DFT results

- HfRhGa (P6̄2m): AM05 V/N 16 A^3/atom
- In₃Al₂PSb₄ (C2), -1.5% (001) biaxial strain: HSE first-shell Sb bond distance (max.) 2.810 Å, lattice strain Δd/d_0 of the (001) planes 1.236 %
- TeO2 (C2/c), +1.5% shear strain between [100] and [010]: rev-vdW-DF2 m_e* 0.46 m0
- V₂MnSn₅Si (C2), +3.6% (001) biaxial strain: BEEF-vdW density of states within about 0.2 eV of the Fermi energy 0.808 states/eV per atom, spin polarization near E_F 27.00 %, largest local spin magnetic moment μ_spin 3.220 Bohr magnetons
- Sr₂Al₃GaSe₈ (Pm): r²SCAN V/N 27 A^3/atom
- Ga₂Au₂Sn (P3m1): MS0 (remark: doubtful) density of states within about 0.2 eV of the Fermi energy 0.408 states/eV per atom
- NaTi₂O₄ (Fd3̄m): SevenNet-l3i5 (machine-learned potential) relative energy E_rel (reference: Pnma structure) 10.91 meV/atom
- MnBSbO (Pmc2₁): HSE largest local spin magnetic moment μ_spin 4.127 Bohr magnetons
- MgHg₂S₃ (Cm): LDA hole effective mass (harmonic mean over directions) 0.199 m0
- FeNiAs (P6̄2m), 120-degree spin ordering: WC net magnetic moment μ 0.0 μB per atom
- NbRh₄Al (F4̄3m): PET-OMat-S (machine-learned potential) wavenumber of the lowest-lying optical phonon at the Brillouin zone centre (negative if imaginary) -136.3 cm⁻¹
- C₄H₃BrN₂ (P2₁/c), pressure: 3 GPa: rVV10 hole effective mass (harmonic mean over directions) 1.544 m0
- SrPb2Te3 (P-3m1): LDA hole effective mass (harmonic mean over directions) 0.196 m0, G_Hill 25.92 GPa, isotropic Young's modulus in the Voigt–Reuss–Hill (VRH) scheme 65.46 GPa, elastic stiffness c11 78.29 GPa, elastic stiffness c12 21.51 GPa
- HfPtSe₂Te₂ (C2/m): LDA density of states within about 0.2 eV of the Fermi energy 0.308 states/eV per atom
- Ta2IrO6 (P-3m1): GGA-PBEsol wavenumber of the lowest-lying optical phonon at the Brillouin zone centre (negative if imaginary) 70.00 cm⁻¹
- Y2Cu4Bi5 (I4/mmm): LDA density of states within about 0.4 eV of the Fermi energy 0.340 states/eV per atom